First-principles data

We ran optB88-vdW//r²SCAN+rVV10 on a full inhibitor layer of methoxytrimethylsilane (bound by SiMe3(OMe) + H* → SiC3H9* + CH4O) on a-Al₂O₃ (7.2 OH/nm²) (1.11 nm² surface unit cell, packing density 2.7 molecules/nm²) (remark: r2SCAN+rVV10 missed its lab check on layers' densities and losses; one patch of a glass that a learned potential made; sensitive to the site; the slab has a lower form; this layer may not form) and found that its average energy change of the reaction per molecule is -0.59 eV and its ΔE_rxn for re-adsorbing the most weakly bound molecule is -0.64 eV. When a full inhibitor layer of butanethiol (bound by BuSH → C4H9S* + ½ H2) on bare Mo(110) (1.54 nm² cell, 5.9 molecules per nm²) is calculated with rev-vdW-DF2//r²SCAN+rVV10 (remark: r2SCAN+rVV10 missed its lab check on layers' densities and losses), the average energy change of the reaction per molecule is -2.52 eV and the ΔE_rxn for re-adsorbing the most weakly bound molecule is -2.20 eV. We ran ωB97M-V//r²SCAN+rVV10 on a full inhibitor layer of 2,2,6,6-tetramethyl-3,5-heptanedione (enol) (bound by Hthd + OH* → C11H19O2* + H2O) on amorphous HfO2 with 6.7 OH per nm² (1.19 nm² cell, 1.7 molecules per nm²) (remark: r2SCAN+rVV10 missed its lab check on layers' densities and losses; one patch of a glass that a learned potential made) and found that its average energy change of the reaction per molecule is -1.05 eV and its ΔE_rxn for re-adsorbing the most weakly bound molecule is -1.09 eV. When a full inhibitor layer of diethyl disulfide (bound by Et2S2 → 2 C2H5S*) on bare (0001) face of ruthenium (1.57 nm² surface unit cell, packing density 2.5 molecules/nm²) is calculated with r²SCAN+rVV10 (remark: this method missed its lab check on layers' densities and losses), the average energy change of the reaction per molecule is -4.99 eV and the ΔE_rxn for re-adsorbing the most weakly bound molecule is -4.43 eV. We ran HSE06-D3(BJ)//r²SCAN+rVV10 on a full inhibitor layer of benzaldehyde (bound by benzaldehyde + H* → C7H7O*) on amorphous Si₃N₄ surface with 4.3 NH₂ nm⁻² and 4.3 NH nm⁻² (1.16 nm² surface unit cell, packing density 4.3 molecules/nm²) (remark: r2SCAN+rVV10 missed its lab check on layers' densities and losses; one patch of a glass that a learned potential made; the slab has a lower form; this layer may not form) and found that its average energy change of the reaction per molecule is -1.00 eV and its ΔE_rxn for re-adsorbing the most weakly bound molecule is -0.90 eV. We ran optB88-vdW//r²SCAN+rVV10 on a full inhibitor layer of acetic acid (bound by AcOH → C2H3O2* + ½ H2) on bare (111) face of copper (1.48 nm² surface unit cell, packing density 6.7 molecules/nm²) (remark: r2SCAN+rVV10 missed its lab check on layers' densities and losses) and found that its average energy change of the reaction per molecule is -0.72 eV and its ΔE_rxn for re-adsorbing the most weakly bound molecule is -0.71 eV. When a full inhibitor layer of methoxytrimethylsilane (bound by SiMe3(OMe) → SiC4H11O* + ½ H2) on bare W(110) (1.48 nm² cell, 2.7 molecules per nm²) is calculated with optB88-vdW//r²SCAN+rVV10 (remark: r2SCAN+rVV10 missed its lab check on layers' densities and losses; a molecule has in effect broken), the average energy change of the reaction per molecule is -1.06 eV and the ΔE_rxn for re-adsorbing the most weakly bound molecule is -1.00 eV. When a full inhibitor layer of ethanol (bound by EtOH + OH* → C2H5O* + H2O) on a-TiO₂ (4.1 OH/nm²) (1.46 nm² surface unit cell, packing density 4.1 molecules/nm²) is calculated with ωB97M-V//r²SCAN+rVV10 (remark: r2SCAN+rVV10 missed its lab check on layers' densities and losses; one patch of a glass that a learned potential made; sensitive to the site), the average energy change of the reaction per molecule is -0.15 eV and the ΔE_rxn for re-adsorbing the most weakly bound molecule is 0.03 eV. We ran ωB97M-V//r²SCAN+rVV10 on a full inhibitor layer of aniline (bound by aniline + OH* → C6H6N* + H2O) on hydroxylated h-La₂O₃(0001) with 10.0 OH nm⁻² (1.20 nm² surface unit cell, packing density 3.3 molecules/nm²) (remark: r2SCAN+rVV10 missed its lab check on layers' densities and losses; sensitive to the site; the full layer is unfavourable at 200 °C and 100 Pa; the slab has a lower form) and found that its average energy change of the reaction per molecule is 0.32 eV and its ΔE_rxn for re-adsorbing the most weakly bound molecule is 0.56 eV. When a full inhibitor layer of acetic acid (bound by AcOH + OH* → C2H3O2* + H2O) on wz-CoO(0001) with 5.7 bridging OH nm⁻², as a model of the native oxide on cobalt (1.40 nm² surface unit cell, packing density 5.7 molecules/nm²) is calculated with optB88-vdW//r²SCAN+rVV10 (remark: r2SCAN+rVV10 missed its lab check on layers' densities and losses; this method nearly closes the oxide's gap), the average energy change of the reaction per molecule is -1.01 eV and the ΔE_rxn for re-adsorbing the most weakly bound molecule is -1.00 eV. We ran optB88-vdW//r²SCAN+rVV10 on a full inhibitor layer of trimethoxy(propyl)silane (bound by Si(nPr)(OMe)3 + H* → SiC5H13O2* + CH4O) on Cu₂O(100) with bridging OH at an areal density of 5.6/nm², standing in for copper's native oxide (1.43 nm² surface unit cell, packing density 2.1 molecules/nm²) (remark: r2SCAN+rVV10 missed its lab check on layers' densities and losses; this layer may not form) and found that its average energy change of the reaction per molecule is -0.92 eV and its ΔE_rxn for re-adsorbing the most weakly bound molecule is -0.76 eV. When a full inhibitor layer of CF3COOH (bound by CF3COOH + OH* → C2O2F3* + H2O) on amorphous SiO2 with 4.1 OH per nm² (1.45 nm² cell, 3.4 molecules per nm²) is calculated with r²SCAN+rVV10 (remark: this method missed its lab check on layers' densities and losses; one patch of a glass that a learned potential made; the slab has a lower form), the average energy change of the reaction per molecule is 0.11 eV and the ΔE_rxn for re-adsorbing the most weakly bound molecule is 0.25 eV. We ran r²SCAN+rVV10 on a full inhibitor layer of pyridine (bound by pyridine → C5H4N* + H*) on amorphous MoO3 with 4.1 OH per nm² (a model of molybdenum's native oxide) (1.46 nm² cell, 2.0 molecules per nm²) (remark: this method missed its lab check on layers' densities and losses; its electronic state is in doubt; not fully relaxed; one more molecule would fit; one patch of a glass that a learned potential made; sensitive to the site; some protons have moved; this layer may not form) and found that its average energy change of the reaction per molecule is -1.36 eV and its ΔE_rxn for re-adsorbing the most weakly bound molecule is -1.01 eV. When a full inhibitor layer of butanethiol (bound by BuSH → C4H9S* + ½ H2) on clean TiN(100) (1.78 nm² surface unit cell, packing density 5.6 molecules/nm²) is calculated with r²SCAN+rVV10 (remark: this method missed its lab check on layers' densities and losses; its electronic state is in doubt), the average energy change of the reaction per molecule is -1.43 eV and the ΔE_rxn for re-adsorbing the most weakly bound molecule is -0.97 eV. When a full inhibitor layer of (dimethylamino)trimethylsilane (bound by SiMe3(NMe2) + H* → SiC3H9* + C2H7N) on W native oxide, modeled as a-WO₃ with 4.1 OH/nm² (1.46 nm² surface unit cell, packing density 2.7 molecules/nm²) is calculated with HSE06-D3(BJ)//r²SCAN+rVV10 (remark: r2SCAN+rVV10 missed its lab check on layers' densities and losses; one patch of a glass that a learned potential made; sensitive to the site), the average energy change of the reaction per molecule is -1.06 eV and the ΔE_rxn for re-adsorbing the most weakly bound molecule is -0.54 eV.